DFT results

LDA gives BaMg$_{2}$SeS$_{2}$ in Immm, no. 71 a harmonic average of the effective mass of holes over crystal directions of 0.416 mₑ.

PBEsol gives Sr$_{4}$SbTe$_{2}$Cl in I4/mmm, no. 139 a harmonic average of the effective mass of holes over crystal directions of 0.400 mₑ, a VRH shear modulus G of 19.94 GPa, a VRH-averaged elastic modulus E of 49.57 GPa, a second-order elastic constant C$_{11}$ of 84.36 GPa and a second-order elastic constant C$_{12}$ of 9.97 GPa.

PBEsol predicts that Pb$_{2}$SnZnSe$_{4}$ in Pm, no. 6 has a harmonic average of the effective mass of holes over crystal directions of 0.432 mₑ.

optB88-vdW predicts that Ag3VSe4 in P-43m has a harmonic average of the effective mass of holes over crystal directions of 0.649 mₑ.

TASK gives Al$_{4}$N$_{3}$P in Pm, no. 6 a harmonic average of the effective mass of holes over crystal directions of 0.399 mₑ.

mBEEF predicts that RbKSe in Pnma, no. 62 has a harmonic average of the effective mass of holes over crystal directions of 1.921 mₑ.

r²SCAN predicts that In3P2As in Imm2 has a harmonic average of the effective mass of holes over crystal directions of 0.130 mₑ.

PBEsol+D3(BJ) gives AlInSe$_{4}$ in C2/m, no. 12 a harmonic average of the effective mass of holes over crystal directions of 0.579 mₑ.

PBEsol predicts that Bi$_{4}$TeSO$_{12}$ in C222, no. 21 (remark: doubtful: two programs disagree under PBEsol) has a harmonic average of the effective mass of holes over crystal directions of 1.827 mₑ.

r²SCAN gives CdMg$_{4}$O$_{5}$ in I$\bar{4}$m2, no. 119 (remark: doubtful) a harmonic average of the effective mass of holes over crystal directions of 1.640 mₑ.

r²SCAN+D3(BJ)-ATM gives MgZn$_{3}$STe$_{3}$ in R3m, no. 160 a harmonic average of the effective mass of holes over crystal directions of 0.309 mₑ.

r²SCAN+SOC predicts that CsRbLiInH$_{6}$ in P3m1, no. 156 has a harmonic average of the effective mass of holes over crystal directions of 0.875 mₑ.

PBEsol predicts that MgCd$_{4}$Se$_{5}$ in I$\bar{4}$, no. 82 has a harmonic average of the effective mass of holes over crystal directions of 0.223 mₑ, a VRH shear modulus G of 15.24 GPa, a VRH-averaged elastic modulus E of 41.57 GPa, a second-order elastic constant C$_{11}$ of 67.33 GPa, a second-order elastic constant C$_{12}$ of 40.27 GPa and a second-order elastic constant C$_{13}$ of 45.08 GPa.

TASK predicts that AcLaLi4KCsAs4 in No. 8 has a harmonic average of the effective mass of holes over crystal directions of 0.480 mₑ.

PBEsol gives CsBiSeTe in R3m, no. 160 (remark: doubtful) a harmonic average of the effective mass of holes over crystal directions of 0.578 mₑ.

r²SCAN gives Cs$_{3}$Ag$_{2}$Cl in P4/mmm, no. 123 a harmonic average of the effective mass of holes over crystal directions of 0.209 mₑ.